- CsRb2Ag3As2 (cesium rubidium silver arsenide) in No. 166: PET-MAD-S 1.6+D3(BJ) (machine-learned potential) heat of formation -0.4 eV/atom
- V2RhPt3 intermetallic in No. 25: HSE (remark: doubtful: it includes the strain energy of another functional's geometry) heat of formation -0.6 eV/atom
- Sc5Ru4Au intermetallic in No. 123: SOGGA (remark: doubtful: it includes the strain energy of another functional's geometry) heat of formation -0.6 eV/atom
- BaNiGa2 intermetallic in No. 63: GGA-PBEsol heat of formation -0.5 eV/atom
- AuCu4Mg2Zn2 in Imm2: SevenNet-l3i5 (machine-learned potential) heat of formation -0.2 eV/atom
- ZrSe2 (zirconium diselenide) in No. 166, 2D sheet, number of layers: 1: PET-OMat-S (machine-learned potential) (remark: doubtful: it includes the strain energy of another functional's geometry) heat of formation -1.4 eV/atom
- Nb2PtGa3 intermetallic in No. 194: HSE (remark: doubtful: it includes the strain energy of another functional's geometry) heat of formation -0.6 eV/atom
- H4MnS2Cl2 in No. 12: rev-vdW-DF2 heat of formation -0.5 eV/atom